* B3Ca5FO9 in Cm, no. 8, on the r2SCAN structure: HSE06 with spin-orbit coupling calculated lowest direct bandgap 6.04 eV